Calculated properties

Calculations on Co5PtAu6O12 (P-31m) with r2SCAN+U yield a bulk modulus B of 157 GPa.
With PBEsol, we obtain for Ho<sub>2</sub>ScHfB<sub>8</sub> (#191) a bulk modulus B of 202 GPa.
Calculations on Ta<sub>2</sub>NiCuAl<sub>2</sub> (#12) with r²SCAN yield a bulk modulus B of 193 GPa.
With r2SCAN+D4, we obtain for BiCdO<sub>2</sub>Br (#38) a bulk modulus B of 57 GPa.
With r²SCAN, we obtain for LaMo6Te8 (R-3) a bulk modulus B of 59 GPa.
With r²SCAN, we obtain for Sc<sub>6</sub>Nb<sub>3</sub>C<sub>8</sub> (#1) a bulk modulus B of 168 GPa.
Calculations on Ca<sub>4</sub>SiTe<sub>2</sub> (#62) with r²SCAN yield a bulk modulus B of 34 GPa.
With r²SCAN, we obtain for Ba<sub>2</sub>Ca<sub>13</sub>Pt<sub>6</sub>In<sub>3</sub> (#12) a bulk modulus B of 39 GPa.
Calculations on Ti11IrO24 (C2) with r2SCAN+U yield a bulk modulus B of 192 GPa.
Calculations on ZnInGaON<sub>2</sub> (#9) with r²SCAN yield a bulk modulus B of 154 GPa.
Calculations on barium iron tantalate (#225) with r2SCAN+U yield a bulk modulus B of 168 GPa.
With r²SCAN, we obtain for Bi<sub>5</sub>Ir<sub>3</sub>Mo<sub>12</sub>O<sub>48</sub> (#1) a bulk modulus B of 17 GPa.
With r²SCAN, we obtain for LiHgAl<sub>3</sub>Si<sub>3</sub>O<sub>12</sub> (#147) a bulk modulus B of 100 GPa.
Calculations on titanium monoantimonide (#198) with r²SCAN yield a bulk modulus B of 111 GPa.
With r²SCAN, we obtain for Zr3N (R-3c) a bulk modulus B of 140 GPa.
With r²SCAN, we obtain for Mn<sub>5</sub>Ga<sub>2</sub>Ge (#123) a bulk modulus B of 86 GPa.
Calculations on NaLuSc<sub>2</sub>In<sub>2</sub>Se<sub>6</sub> (#63) with r2SCAN+rVV10 yield a bulk modulus B of 46 GPa.
With r²SCAN, we obtain for KTiW<sub>3</sub>Si<sub>8</sub>N<sub>16</sub> (#38) a bulk modulus B of 101 GPa.
Calculations on Cs<sub>2</sub>RbMg<sub>2</sub>Cl<sub>7</sub> (#139) with r2SCAN+rVV10 yield a bulk modulus B of 29 GPa.
With r²SCAN, we obtain for TaNbS (#129) a bulk modulus B of 86 GPa.
With r2SCAN+rVV10, we obtain for CsLa2ThSb2Te2 (R-3m) a bulk modulus B of 43 GPa.
Calculations on NaCuHfSe3 (Pnma) with r²SCAN yield a bulk modulus B of 39 GPa.
Calculations on KMgAs (#129) with r2SCAN+rVV10 yield a bulk modulus B of 32 GPa.
With r²SCAN, we obtain for ScTi<sub>3</sub>Ru<sub>6</sub>Si<sub>2</sub> (#71) a bulk modulus B of 233 GPa.
Calculations on KNiCr<sub>4</sub>S<sub>8</sub> (#12) with r²SCAN yield a bulk modulus B of 61 GPa.
With PBEsol, we obtain for Zr<sub>2</sub>InC MAX phase a bulk modulus B of 129 GPa. In experiments on it, the bulk modulus is 127 GPa (MAX phase).
Calculations on NaMgZnBeScSe5 (P1) with r²SCAN yield a bulk modulus B of 56 GPa.
With r²SCAN, we obtain for NaLiO (#62) a bulk modulus B of 46 GPa.
With r²SCAN, we obtain for alpha-calcium silicon nitride a bulk modulus B of 147 GPa.
With r2SCAN+U, we obtain for Li<sub>2</sub>FeCrO<sub>4</sub> (#74) a bulk modulus B of 141 GPa.
Calculations on AgBeAuO<sub>4</sub> (#67) with r2SCAN+rVV10 yield a bulk modulus B of 132 GPa.
With r²SCAN, we obtain for TiAu<sub>2</sub>Al<sub>5</sub> (#51) a bulk modulus B of 117 GPa.